1. Ge₇Se₈Sn (space group Cm): LDA hole conductivity effective mass (directional harmonic mean) 0.403 m_e